DFT results

| formula | symmetry | functional | remark | alloy formation enthalpy from the C2 parent compounds RbAsF₄ and RbAsCl₄ [meV/atom] |
|---|---|---|---|---|
| RbAsCl₂F₂ | No. 5 | WC | doubtful: it includes the strain energy of another functional's geometry | 1.210 |